Calculated properties

[r2SCAN+U] tetragonal Sn2MnO6 (P42/mnm): electrons per atom (filled shells, O 2p) = 5.0, band centre from the valence band top (filled shells, O 2p) = -2.82 eV
[r2SCAN+U] Ca2Cu3O4Br2 (I4/mmm): site moments (O) = 0.08 μB
[r2SCAN+U] triclinic V3O5 (P-1): Curie temperature = 131 K, mean field temperature = 213 K, Curie Weiss temperature = 178 K, magnon bandwidth = 157 meV, spin wave stiffness = 72 meV Å², exchange stiffness = 1.8 pJ/m [measured: V3O5 (C2/c): Curie-Weiss temperature = -97 K (fit above the metal-insulator transition)]
[r2SCAN+rVV10] monoclinic In2Te5 (C2/m): gap slope with pressure = -137 meV/GPa, calculated gap slope with log volume = 2.55 eV, calculated least direct gap slope with log volume = 1.63 eV, hydrostatic bulk modulus = 18.6 GPa
[r2SCAN+rVV10] orthorhombic TlK3As2 (Ibam): band centre from the valence band top (filled shells, As 4s) = -9.27 eV, electrons per atom (filled shells, As 4p) = 4.2, band centre from the valence band top (filled shells, As 4p) = -0.94 eV
[r2SCAN meta-GGA] tetragonal InZrHf (I4mm): energy of formation = -0.3 eV per atom
[r2SCAN meta-GGA] orthorhombic Al5PdRhSr (Imm2): resistivity times mean free path along worst axis = 19.8 ×10⁻¹⁶ Ω m²
[r2SCAN meta-GGA] triclinic MnYBaS4 (P-1): elastic constant (C24) = 13.1 GPa, elastic constant (C25) = 1.1 GPa, elastic constant (C26) = -1.1 GPa, elastic constant (C34) = -0.3 GPa, elastic constant (C35) = -0.3 GPa, elastic constant (C36) = -0.7 GPa